1. AgNiCl3 (R-3): hybrid DFT (HSE06) computed direct band gap 3.84 eV
2. Li2BaF4 (I-42d): hybrid DFT (HSE06) computed direct band gap 8.84 eV